We ran PBE+D3(BJ) on a sheet of Mo3SSe3Te2 [Cm] (2 layers) and found that its cleavage energy is 0.54 J m⁻².
When a two-dimensional crystal of ordered MoS1.5Se0.5 [Pm, monoclinic] (2 monolayers) is calculated with r²SCAN+D3(BJ), the cleavage energy is 0.46 J m⁻².